{"formula": "TaNbC2", "sg": "Pmma, no. 51", "case": "Nb-site Pb, 1 of 8 replaced", "xc": "GGA-PBE", "density of states within about 0.4 eV of the Fermi energy [states/eV per atom]": 0.404}
{"formula": "Al2SeS", "case": "S-site As in a sheet, 1 of 8 replaced", "xc": "GGA-PBEsol", "lattice parameter a [angstrom]": 3.660, "b lattice parameter [angstrom]": 6.332, "separation of the outermost nuclei along the surface normal [angstrom]": 5.042, "average distance from the dopant site to its 3 nearest neighbors [angstrom]": 2.405, "relative change in area per atom [%]": 1.723}
{"formula": "SnGe2N4", "sg": "P2_1/m, no. 11", "case": "(010) face, t_film = 6.4 Å", "xc": "DFT-LDA", "ionisation energy [eV]": 6.20}
{"formula": "PdNiGeSi", "sg": "Pmm2, no. 25", "xc": "GGA-PBE", "V/N [Å3/atom]": 14.0}
{"formula": "RbSn3", "sg": "P6_3/mmc, no. 194", "case": "(0001) face, t_film = 8.1 Å", "xc": "vdW-DF-cx", "remark": "doubtful: it includes the strain energy of another functional's geometry", "surface energy per unit area [J m-2]": 0.37}
{"formula": "rhombohedral NaNbO3", "sg": "R3c, no. 161", "case": "(11-20) face, t_film = 8.1 Å", "experiment": "bulk NaNbO3 (Pbcm): band gap = 3.48 eV", "xc": "DFT-LDA", "calculated E_gap [eV]": 2.84}
{"formula": "Ga2PAs", "sg": "P3m1, no. 156", "case": "(11-20) face, t_film = 5.9 Å", "xc": "DFT-LDA", "remark": "doubtful: it includes the strain energy of another functional's geometry", "surface energy per unit area [J m-2]": 0.86}
{"formula": "Pb5S4Te", "sg": "R-3m, no. 166", "xc": "optB86b-vdW", "remark": "doubtful", "direction-averaged hole mass m_h (harmonic mean) [m_0]": 0.146}
{"formula": "HfTeHF", "sg": "Pmmm", "xc": "GGA-PBEsol", "ρ [g cm⁻³]": 6.222, "nearest-neighbor distance averaged over all atoms [angstrom]": 2.169, "H–neighbour distance averaged over the 2 closest atoms [angstrom]": 1.956}
{"formula": "Li2PdH4", "sg": "I4/mmm", "case": "(101) surface, 14.7 Å film", "xc": "SCAN", "calculated direct gap E_g,dir [eV]": 2.109}
{"formula": "BaSrHfZrO6", "sg": "F-43m, no. 216", "xc": "GGA-PBE", "remark": "doubtful: the cell and its end members may not have kept one structure", "energy of mixing ΔE_mix (reference states: BaSrHf2O6 and BaSrZr2O6, both in space group Fm-3m) [meV/atom]": -0.208}
{"formula": "chalcopyrite AgInTe2", "xc": "SevenNet-l3i5 (machine-learned potential)", "VRH shear modulus G [GPa]": 11.89, "isotropic Young's modulus in the Voigt–Reuss–Hill (VRH) scheme [GPa]": 32.04, "elastic stiffness constant C11 [GPa]": 44.66, "elastic stiffness constant C12 [GPa]": 29.87, "elastic stiffness constant C13 [GPa]": 30.30, "elastic stiffness constant C33 [GPa]": 45.14}
{"formula": "GeSi7", "sg": "P-43m", "case": "neutral Si vacancy (next to 1 Ge and 3 Si), 32-atom cell", "xc": "GGA-PBE", "mean outward relaxation of the nearest neighbours around the defect [angstrom]": -0.116, "maximum displacement of a host atom from its unrelaxed position [angstrom]": 0.293}
{"formula": "AlBN2", "sg": "P3m1, no. 156", "case": "(11-20) face, t_film = 7.2 Å", "xc": "HSE06@PBE", "calculated direct gap E_g,dir [eV]": 3.659}
{"formula": "AuCdSb", "sg": "F-43m", "case": "(110) surface, 11.8 Å film", "xc": "DFT-LDA", "surface energy per unit area [J m-2]": 0.84}
{"formula": "CdHfCl6", "sg": "R3, no. 146", "case": "nanosheet, 3L", "xc": "HSE", "remark": "doubtful: the reference from which the result counts may be unsound", "ionisation energy [eV]": 8.93}